r2SCAN meta-GGA run on non-crystalline In-Ga oxide of metal composition In:Ga = 1:5, Ga atom (bonded to 4 O; to 5 O without the defect; 2.59 Å from the defect) at an O vacancy (charge 0; the missing O was bonded to 3 Ga; nearest metals Ga at 1.9 Å, Ga at 2.2 Å, Ga at 2.4 Å, Ga at 2.6 Å and Ga at 3.9 Å) (remark: not checked against measurements; a learned potential made the glass; with the core hole its sign may differ) finished: Ga 1s binding energy shift in the initial-state approximation, relative to the Ga mean in the pristine film = -0.21 eV, Ga 1s binding energy shift without final-state effects, relative to the same atom in the absence of the defect = -0.08 eV
r2SCAN meta-GGA run on In-Ga-Zn oxide (amorphous, 2:1:3 metal atomic ratio), Ga atom (bonded to 4 O; 3.77 Å from the defect) at an O vacancy with one H 3.7 Å away (charge +1; as H on metal; the missing O was bonded to 3 In and 2 Zn; the metals nearest to the vacant site are Zn at 2.2 Å, In at 2.2 Å, In at 2.3 Å, In at 2.5 Å and Zn at 2.5 Å) (remark: not checked against measurements; a learned potential made the glass; without the cell's charged background, about 0.2 eV higher per unit of positive charge; with the core hole its sign may differ) finished: Ga 1s binding energy shift in the initial-state approximation, relative to the Ga mean in the pristine film = 0.27 eV, Ga 1s binding energy shift without final-state effects, relative to the same atom in the absence of the defect = 0.09 eV
r2SCAN meta-GGA run on amorphous Ga-Zn oxide (Ga:Zn = 2:1), Ga atom (with a share of the trapped electrons; neighbours O at 1.87, 1.92 and 1.98 Å; nearest metal Ga at 2.56 Å; 1.45 Å from the defect) at an O vacancy (charge 0; the missing O was bonded to 2 Ga and 1 Zn; nearest metals Ga at 1.4 Å, Ga at 1.6 Å, Zn at 2.4 Å, Ga at 3.1 Å and Ga at 3.3 Å) (remark: not checked against measurements; a learned potential made the glass; with the core hole its sign may differ) finished: Ga 1s binding energy shift in the initial-state approximation, relative to the Ga mean in the pristine film = 0.32 eV, Ga 1s binding energy shift without final-state effects, relative to the same atom in the absence of the defect = 0.12 eV
r2SCAN meta-GGA run on non-crystalline In-Ga oxide of metal composition In:Ga = 1:1, Ga atom (bonded to 4 O; 2.28 Å from the defect) at interstitial H (charge -1; as a hydroxyl; nearest metals Ga at 2.3 Å, Ga at 2.5 Å, In at 2.5 Å, In at 3.2 Å and In at 3.2 Å) (remark: not checked against measurements; a learned potential made the glass; metals trap two of the electrons, and in HSE06 such forms are almost never as stable as charge +1; includes a lasting rearrangement of the glass; without the cell's charged background, about 0.2 eV higher per unit of positive charge; with the core hole its sign may differ) finished: Ga 1s binding energy shift in the initial-state approximation, relative to the Ga mean in the pristine film = -0.04 eV, Ga 1s binding energy shift without final-state effects, relative to the same atom in the absence of the defect = -0.03 eV
r2SCAN meta-GGA run on non-crystalline Ga-Zn oxide of metal composition Ga:Zn = 1:2, Ga atom (bonded to 4 O; 2.97 Å from the defect) at an O vacancy holding one H (charge +1; as H on metal; the missing O was bonded to 2 Ga and 1 Zn; nearest metals Ga at 2.1 Å, Zn at 2.3 Å, Ga at 2.4 Å, Ga at 3.0 Å and Zn at 3.2 Å) (remark: not checked against measurements; a learned potential made the glass; includes a lasting rearrangement of the glass; without the cell's charged background, about 0.2 eV higher per unit of positive charge; with the core hole its sign may differ) finished: Ga 1s binding energy shift in the initial-state approximation, relative to the Ga mean in the pristine film = -0.27 eV, Ga 1s binding energy shift without final-state effects, relative to the same atom in the absence of the defect = -0.02 eV
r2SCAN meta-GGA run on non-crystalline Ga-Zn oxide of metal composition Ga:Zn = 5:1, Ga atom (bonded to 5 O; 3.38 Å from the defect) at an O vacancy with one H 2.9 Å away (charge -1; as H on metal; the missing O was bonded to 3 Ga; the metals nearest to the vacant site are Ga at 1.6 Å, Ga at 1.6 Å, Ga at 2.1 Å, Ga at 3.4 Å and Ga at 3.4 Å) (remark: not checked against measurements; a learned potential made the glass; metals trap two of the electrons; without the cell's charged background, about 0.2 eV higher per unit of positive charge; with the core hole its sign may differ) finished: Ga 1s binding energy shift in the initial-state approximation, relative to the Ga mean in the pristine film = -0.02 eV, Ga 1s binding energy shift without final-state effects, relative to the same atom in the absence of the defect = -0.11 eV
r2SCAN meta-GGA run on non-crystalline In-Ga oxide of metal composition In:Ga = 2:1, Ga atom (bonded to 4 O; to 5 O without the defect; 3.98 Å from the defect) at an O vacancy holding two H (charge 0; as two H on metals; the missing O was bonded to 2 In and 2 Ga; nearest metals Ga at 2.0 Å, Ga at 2.0 Å, In at 2.6 Å, In at 2.6 Å and Ga at 3.5 Å) (remark: not checked against measurements; a learned potential made the glass; with the core hole its sign may differ) finished: Ga 1s binding energy shift in the initial-state approximation, relative to the Ga mean in the pristine film = -0.15 eV, Ga 1s binding energy shift without final-state effects, relative to the same atom in the absence of the defect = 0.03 eV
r2SCAN meta-GGA run on amorphous Ga2O3 (a-Ga2O3), Ga atom (bonded to 4 O; 3.05 Å from the defect) at an O vacancy holding one H (charge -1; as H on metal; the missing O was bonded to 3 Ga; nearest metals Ga at 1.9 Å, Ga at 2.0 Å, Ga at 2.2 Å, Ga at 3.0 Å and Ga at 3.2 Å) (remark: not checked against measurements; a learned potential made the glass; metals trap two of the electrons; without the cell's charged background, about 0.2 eV higher per unit of positive charge; with the core hole its sign may differ) finished: Ga 1s binding energy shift in the initial-state approximation, relative to the Ga mean in the pristine film = -0.25 eV, Ga 1s binding energy shift without final-state effects, relative to the same atom in the absence of the defect = -0.10 eV
r2SCAN meta-GGA run on In-Ga-Zn oxide (amorphous, 5:1:3 metal atomic ratio), Ga atom (neighbours O at 1.84, 1.89, 1.93 and 2.20 Å; H at 1.63 Å; nearest metal Zn at 2.89 Å; 1.63 Å from the defect) at an O vacancy holding two H (charge 0; as two H on metals; the missing O was bonded to 2 In, 1 Ga and 1 Zn; nearest metals Zn at 2.1 Å, Ga at 2.1 Å, In at 2.2 Å, In at 2.3 Å and In at 3.4 Å) (remark: not checked against measurements; a learned potential made the glass; with the core hole its sign may differ) finished: Ga 1s binding energy shift in the initial-state approximation, relative to the Ga mean in the pristine film = -0.11 eV, Ga 1s binding energy shift without final-state effects, relative to the same atom in the absence of the defect = -0.03 eV
r2SCAN meta-GGA run on non-crystalline In-Ga oxide of metal composition In:Ga = 1:2, Ga atom (bonded to 4 O; 3.78 Å from the defect) at interstitial H (charge -1; as a hydroxyl; nearest metals Ga at 2.5 Å, Ga at 2.6 Å, In at 2.9 Å, In at 3.1 Å and Ga at 3.3 Å) (remark: not checked against measurements; a learned potential made the glass; it may ionize in a larger cell; metals trap two of the electrons, and in HSE06 such forms are almost never as stable as charge +1; without the cell's charged background, about 0.2 eV higher per unit of positive charge; with the core hole its sign may differ) finished: Ga 1s binding energy shift in the initial-state approximation, relative to the Ga mean in the pristine film = -0.06 eV, Ga 1s binding energy shift without final-state effects, relative to the same atom in the absence of the defect = 0.13 eV
r2SCAN meta-GGA run on In-Ga-Zn oxide (amorphous, 3:2:1 metal atomic ratio), Ga atom (bonded to 4 O; 3.74 Å from the defect) at an O vacancy (charge 0; the missing O was bonded to 3 In and 1 Zn; nearest metals In at 1.9 Å, Zn at 1.9 Å, In at 2.1 Å, In at 3.2 Å and Zn at 3.5 Å) (remark: not checked against measurements; a learned potential made the glass; it may ionize in a larger cell; with the core hole its sign may differ) finished: Ga 1s binding energy shift in the initial-state approximation, relative to the Ga mean in the pristine film = -0.23 eV, Ga 1s binding energy shift without final-state effects, relative to the same atom in the absence of the defect = -0.04 eV
r2SCAN meta-GGA run on amorphous In-Ga-Zn oxide (In:Ga:Zn = 2:3:1), Ga atom (neighbours O at 1.86, 1.90, 1.91 and 1.99 Å; H at 1.63 Å; nearest metal Ga at 3.00 Å; 1.63 Å from the defect) at an O vacancy with one H 2.9 Å away (charge -1; as H on metal; the missing O was bonded to 2 In and 2 Ga; the metals nearest to the vacant site are Zn at 0.9 Å, In at 2.2 Å, In at 2.4 Å, Ga at 2.6 Å and Zn at 3.4 Å) (remark: not checked against measurements; a learned potential made the glass; metals trap two of the electrons, and in HSE06 such forms are almost never as stable as charge +1; without the cell's charged background, about 0.2 eV higher per unit of positive charge; with the core hole its sign may differ) finished: Ga 1s binding energy shift in the initial-state approximation, relative to the Ga mean in the pristine film = -0.17 eV, Ga 1s binding energy shift without final-state effects, relative to the same atom in the absence of the defect = 0.02 eV
r2SCAN meta-GGA run on amorphous In-Ga-Zn oxide (In:Ga:Zn = 1:4:1), Ga atom (bonded to 4 O; 2.48 Å from the defect) at an O vacancy holding one H (charge +1; as H on metal; the missing O was bonded to 3 Ga; nearest metals Ga at 1.8 Å, Ga at 2.0 Å, Ga at 2.5 Å, Ga at 3.4 Å and In at 3.6 Å) (remark: not checked against measurements; a learned potential made the glass; without the cell's charged background, about 0.2 eV higher per unit of positive charge; with the core hole its sign may differ) finished: Ga 1s binding energy shift in the initial-state approximation, relative to the Ga mean in the pristine film = 0.17 eV, Ga 1s binding energy shift without final-state effects, relative to the same atom in the absence of the defect = 0.32 eV
r2SCAN meta-GGA run on amorphous InGaZnO4, Ga atom (bonded to 4 O; 3.62 Å from the defect) at an O vacancy holding one H (charge -1; as H on metal; the missing O was bonded to 3 In and 1 Zn; nearest metals In at 1.7 Å, Zn at 1.7 Å, In at 2.1 Å, In at 2.5 Å and Ga at 3.6 Å) (remark: not checked against measurements; a learned potential made the glass; it may ionize in a larger cell; metals trap two of the electrons, and in HSE06 such forms are almost never as stable as charge +1; without the cell's charged background, about 0.2 eV higher per unit of positive charge; with the core hole its sign may differ) finished: Ga 1s binding energy shift in the initial-state approximation, relative to the Ga mean in the pristine film = -0.07 eV, Ga 1s binding energy shift without final-state effects, relative to the same atom in the absence of the defect = 0.03 eV
r2SCAN meta-GGA run on amorphous In-Ga-Zn oxide (In:Ga:Zn = 1:3:2), Ga atom (bonded to 4 O; 3.77 Å from the defect) at an O vacancy (charge +2; the missing O was bonded to 2 Ga and 1 Zn; nearest metals Ga at 2.0 Å, Zn at 2.2 Å, Ga at 2.2 Å, Ga at 2.9 Å and Ga at 2.9 Å) (remark: not checked against measurements; a learned potential made the glass; without the cell's charged background, about 0.2 eV higher per unit of positive charge; with the core hole its sign may differ) finished: Ga 1s binding energy shift in the initial-state approximation, relative to the Ga mean in the pristine film = 0.30 eV, Ga 1s binding energy shift without final-state effects, relative to the same atom in the absence of the defect = 0.20 eV
r2SCAN meta-GGA run on In-Ga-Zn oxide (amorphous, 10:1:1 metal atomic ratio), Ga atom (neighbours O at 1.80, 1.87, 1.87 and 1.88 Å; nearest metal In at 3.09 Å; 2.67 Å from the defect) at interstitial H (charge +1; as a hydroxyl; nearest metals In at 2.6 Å, Ga at 2.7 Å, In at 2.7 Å, In at 3.3 Å and In at 3.4 Å) (remark: not checked against measurements; a learned potential made the glass; includes a lasting rearrangement of the glass; without the cell's charged background, about 0.2 eV higher per unit of positive charge; with the core hole its sign may differ) finished: Ga 1s binding energy shift in the initial-state approximation, relative to the Ga mean in the pristine film = 0.40 eV, Ga 1s binding energy shift without final-state effects, relative to the same atom in the absence of the defect = 0.36 eV